Calculated properties

Formula & Symmetry & Theory & Conduction-band density of states mass m$_{d}$* on the n-type side [m_0] & Calculated smallest vertical gap relative to the band gap E$_{g}$ [eV] \\
\hline
triclinic BeZnCuAg$_{3}$Si$_{2}$Se$_{7}$S & P1 & HSE06 with spin-orbit coupling & 0.21 & 0.01 \\